Computed values

[DFT (r2SCAN)] LaRh2B2C (space group I4/mmm): energy of formation = -0.7 eV per atom
[DFT (r2SCAN)] Ga2GeO4 (space group Ama2): energy of formation = -1.8 eV per atom
[DFT (r2SCAN)] La1.25Lu0.75O3 (space group Ia-3), random alloy: energy of formation = -3.7 eV per atom
[r2SCAN+rVV10] MoSe1.5S0.5 (space group P63/mmc), random alloy: energy of formation = -0.8 eV per atom
[r2SCAN+U] trirutile NiTa2O6: energy of formation = -2.8 eV per atom
[DFT (r2SCAN)] Ba3In2F12 (space group P4/mbm): energy of formation = -3.6 eV per atom
[DFT (r2SCAN)] YxLa1−xB4 (x = 0.75) (space group P4/mbm), random mixed crystal: energy of formation = -0.6 eV per atom
[r2SCAN+U] BaNi0.5Co0.5O3 (space group P63/mmc), random alloy: energy of formation = -1.9 eV per atom
[r2SCAN+U] Ag2CoF6 (space group P42/mnm): energy of formation = -1.7 eV per atom
[DFT (r2SCAN)] YxSr1−xSi (x = 0.733) (space group Cmcm), random mixed crystal: energy of formation = -0.7 eV per atom
[r2SCAN+rVV10] ScOBr (space group Pmmn): energy of formation = -3.1 eV per atom
[DFT (r2SCAN)] VxCr1−xSi2 (x = 0.722) (space group P6222), random mixed crystal: energy of formation = -0.4 eV per atom
[DFT (r2SCAN)] Cu2CdSn0.083Ge0.917Se4 (space group I-42m), random alloy: energy of formation = -0.4 eV per atom
[r2SCAN+rVV10] Ba2Ni2Rh (space group R-3m): energy of formation = -0.1 eV per atom
[DFT (r2SCAN)] NbO-type WN: energy of formation = -0.5 eV per atom [lab value: WN (δ, WC-type, P-6m2): formation enthalpy = -24.5 kJ/mol (298 K)]
[DFT (r2SCAN)] BaZr0.5Si0.5(PO4)2 (space group C2/m), random mixed crystal: energy of formation = -2.9 eV per atom